Simulation summary

1. tetragonal Cu3 Si1 Te4 (I4̄2m), neutral missing Te atom (v_Te), 32-atom supercell, referenced to the pure elements: HSE06 hybrid DFT (remark: doubtful: it includes the strain energy of another functional's geometry) formation energy 1.89 eV